Q: What does DFT-LDA give for rs-CaO (16-f.u. supercell, 2 Ca replaced with Mg) (one SQS supercell, lattice and ions fully relaxed) (remark: not checked against measurements)?
A: The energy relative to 0.875 rock-salt CaO + 0.125 rock-salt MgO is 78.5 meV per formula unit.